| formula | symmetry | theory | result |
|---|---|---|---|
| mercury thorium vanadium oxide HgThV2O8 | I-4m2 | r2SCAN+rVV10 | electron DOS mass 1.58 m_0; electron effective mass in the lightest direction 1.01 m_0; heaviest principal electron mass 2.15 m_0; energy of the next band above the CBM at the same k-point, relative to the CBM 0.46 eV; m*_DOS,h 17.13 m_0; minimum eigenvalue of the hole effective-mass tensor 7.14 m_0 |
| β-AlAgO2 | - | r2SCAN+rVV10 | electron DOS mass 0.39 m_0; electron effective mass in the lightest direction 0.34 m_0; heaviest principal electron mass 0.47 m_0; energy of the next band above the CBM at the same k-point, relative to the CBM 3.58 eV; m*_DOS,h 5.13 m_0; minimum eigenvalue of the hole effective-mass tensor 1.91 m_0 |
| sodium silver bismuth chloride NaAg2BiCl6 | R-3 | r2SCAN+rVV10 | electron DOS mass 1.80 m_0; electron effective mass in the lightest direction 0.86 m_0; heaviest principal electron mass 3.65 m_0; energy of the next band above the CBM at the same k-point, relative to the CBM 0.63 eV; m*_DOS,h 11.55 m_0; minimum eigenvalue of the hole effective-mass tensor 4.70 m_0 |
| thallium aluminum fluoride TlAlF6 | R-3 | r2SCAN+rVV10 | electron DOS mass 0.70 m_0; electron effective mass in the lightest direction 0.66 m_0; heaviest principal electron mass 0.75 m_0; energy of the next band above the CBM at the same k-point, relative to the CBM 5.00 eV; m*_DOS,h 8.78 m_0; minimum eigenvalue of the hole effective-mass tensor 3.42 m_0 |
| lithium bismuth magnesium chloride LiBiMgCl6 | R3 | r2SCAN+rVV10 | electron DOS mass 3.09 m_0; electron effective mass in the lightest direction 0.93 m_0; energy of the next band above the CBM at the same k-point, relative to the CBM 1.04 eV; m*_DOS,h 12.86 m_0; minimum eigenvalue of the hole effective-mass tensor 2.90 m_0; maximum eigenvalue of the hole effective-mass tensor 22.17 m_0 |
| indium fluoride InF3 | R-3c | r2SCAN+rVV10 | electron DOS mass 0.49 m_0; electron effective mass in the lightest direction 0.46 m_0; heaviest principal electron mass 0.52 m_0; m*_DOS,h 23.30 m_0; minimum eigenvalue of the hole effective-mass tensor 6.10 m_0; maximum eigenvalue of the hole effective-mass tensor 7.84 m_0 |
| TlIF6 | R-3 | r²SCAN | electron DOS mass 3.16 m_0; electron effective mass in the lightest direction 1.34 m_0; heaviest principal electron mass 1.54 m_0; energy of the next band above the CBM at the same k-point, relative to the CBM 0.42 eV; m*_DOS,h 1.95 m_0; minimum eigenvalue of the hole effective-mass tensor 1.36 m_0 |
| lithium lead fluoride Li2PbF6 | R-3 | r2SCAN+rVV10 | electron DOS mass 1.00 m_0; electron effective mass in the lightest direction 1.02 m_0; heaviest principal electron mass 1.06 m_0; energy of the next band above the CBM at the same k-point, relative to the CBM 5.00 eV; m*_DOS,h 12.55 m_0; minimum eigenvalue of the hole effective-mass tensor 2.37 m_0 |